{"compound": "low-cristobalite SiO2(101) carrying 4.9 single (Q³) SiOH groups per 100 Å²", "system": "reaction O-BH2* + NH3 → O-BH(NH2)* + H2 (co-reactant's ligand exchange; following O-H* + BH3 → O-BH2* + H2; the grafted B is bonded to one O of the surface), calculated in a cell of 1.63 square nanometers", "method": "r2SCAN+rVV10", "remark": "charges from the smooth valence density", "Bader atomic charge on the reacting O centre at the saddle point [e]": -1.51, "Bader atomic charge on the reacting B centre at the saddle point [e]": 2.12, "Bader atomic charge on the reacting N centre at the saddle point [e]": -1.54}